First-principles data

TiAl3 (titanium trialuminide) (I4/mmm), Au on the Al site, energetically preferred inequivalent site, rich-limit μ set by the bulk elements or by vacancies forming spontaneously, secondary compounds excluded / RPBE on r2SCAN geometries (remark: not checked against measurements) / solution energy of Au under Ti-rich conditions, relative to bulk Au -0.40 eV / solution energy of Au under Al-rich conditions, relative to bulk Au 0.11 eV
amorphous GeO2 with one added Mg atom, q = +2, midgap Fermi level, mean over the most stable site in each supercell / DD-PBE0 on r2SCAN geometries (remark: not checked against measurements; a learned potential made the glass) / solution energy relative to a free Mg atom -6.07 eV